Crystal  Space group  System  Method  Remark  Result
tetragonal PdNiZr₄  P4/mmm, #123  -  DFT (PBEsol)  -  incompressibility 133 GPa
rhombohedral ZrYAs₂  R3̄m, #166  -  PET-OMAD-S (machine-learned potential)  -  softest optical mode frequency at q = 0 (negative if unstable) 142.7 cm^-1
hexagonal AlPd₂Ba  P6₃/mmc, #194  -  DFT (PBEsol)  -  electronic DOS in a window of about ±0.2 eV centered on the Fermi energy 0.480 states/eV per atom; VRH shear modulus G 21.97 GPa; isotropic Young's modulus in the Voigt–Reuss–Hill (VRH) scheme 58.58 GPa; C11 106.6 GPa; C12 52.28 GPa; C13 34.15 GPa
tetragonal GaAgGeSe₄  I4̄, #82  uniaxial [100] strain of +1.2%  DFT (PBEsol)  -  ΔE vs. the undeformed cell 0.361 meV atom⁻¹; uniaxial stress (+ tensile, − compressive) 0.397 GPa
rhombohedral AuCs₂Cl  R3m, #160  -  SCAN+rVV10  -  volume 43.1 A^3/atom
RbBaP  F-43m  -  SCAN0  -  calculated minimum direct energy gap 2.604 eV
VMn2Zn  P4/mmm  -  AM05  doubtful  electronic DOS in a window of about ±0.4 eV centered on the Fermi energy 0.662 states/eV per atom; spin polarisation of the electronic states near the Fermi level -26.09 %; largest local spin magnetic moment μ_spin 2.417 Bohr magnetons
rhombohedral Al₃WHf₂  R3̄m, #166  uniaxial [0001] strain of +1.5%  DFT (PBEsol)  without LO-TO splitting  highest optical phonon frequency at Γ 496 cm^-1
rhombohedral IrBa  R3̄m, #166  -  DFT-LDA  -  ρ0λ along c 57.12 10⁻¹⁶ Ω m²
Y6SnGeC2  Fm-3m  -  DFT (PBEsol)  -  polycrystalline longitudinal elastic wave velocity vl 5.620 km/s; aggregate shear-wave velocity VS 3.447 km/s; Debye temperature ΘD from the average sound velocity 403.5 K
Sc2PbSnO6  R-3  -  TM  -  orientationally averaged effective hole mass (harmonic average) 5.870 mₑ
tetragonal BiNa₃S₄  I4̄2m, #121  -  r²SCAN+SOC  -  electron effective mass m* 0.69 mₑ